When an N vacancy near the interface of pseudomorphic Al0.25Ga0.75N on GaN(0001) (6.2 Å into GaN from interface 2, N-face GaN (000-1) / Al0.25Ga0.75N, 4-fold Ga coordination) is calculated with HSE06 (remark: one site in one model; this method missed its lab check), the vertical charge transition level above the GaN VBM (charge +1 → 0) is 3.70 eV, the structural relaxation energy after vertical charging, q = +1 to q = 0 is 0.59 eV, the vertical charge transition level above the GaN VBM (charge 0 → +1) is 2.31 eV, the structural relaxation energy after vertical charging, q = 0 to q = +1 is 0.81 eV and the mass-weighted displacement ΔQ between charge states +1 and 0 is 3.2 amu^½ Å.
When an N vacancy in the near-interface region of Si3N4 on polar-face GaN (a-Si3N4/GaN(0001) Ga-face, interface 1, 1.2 Å into the a-Si3N4, site bonded to 1 Ga and 2 Si) is calculated with HSE06 (remark: one site in one model; a metastable level; the glass itself may hold the carrier; this method missed its lab check; includes rebonding), the vertical charge transition level above the GaN VBM (charge +2 → +1) is 2.16 eV, the structural relaxation energy after vertical charging, q = +2 to q = +1 is 1.61 eV and the mass-weighted displacement ΔQ between charge states +2 and +1 is 7.3 amu^½ Å.
We ran HSE06 on N vacancy close to the GaN(1-100)/SiO2 interface (1.8 Å from interface 2 on the GaN side, site with 4 Ga neighbors) (remark: one site in one model; the defect moves or rebonds away from this site; a charge may be bound only by the small cell; this method missed its lab check) and found that its vertical charge transition level above the GaN VBM (charge +2 → +1) is 1.82 eV, its structural relaxation energy after vertical charging, q = +2 to q = +1 is 1.42 eV and its mass-weighted displacement ΔQ between charge states +2 and +1 is 2.5 amu^½ Å.
When a Ga vacancy near the interface of Al2O3 on GaN(0001) (6.1 Å into GaN from interface 1, Ga-face GaN (0001) / Al2O3, 4-fold N coordination) is calculated with HSE06 (remark: one site in one model; this method missed its lab check), the vertical charge transition level above the GaN VBM (charge 0 → -1) is 1.91 eV, the structural relaxation energy after vertical charging, q = 0 to q = -1 is 0.51 eV, the vertical charge transition level above the GaN VBM (charge -1 → 0) is 0.89 eV, the structural relaxation energy after vertical charging, q = -1 to q = 0 is 0.52 eV and the mass-weighted displacement ΔQ between charge states 0 and -1 is 2.6 amu^½ Å.